amorphous InGaZnO4 generated with a cooling rate of 270 K/ps, O atom (bonded to 1 Ga and 3 Zn; 3.90 Å from the defect) at an O vacancy holding two H (charge 0; as two H on metals; the missing O was bonded to 2 In and 2 Ga; nearest metals Ga at 1.8 Å, In at 2.1 Å, Ga at 2.4 Å, In at 2.5 Å and In at 3.6 Å)
functional: LAK on r²SCAN geometries
remark: such values missed their lab check; a learned potential made the glass
quadrupole coupling C_Q of ¹⁷O: 2.40 MHz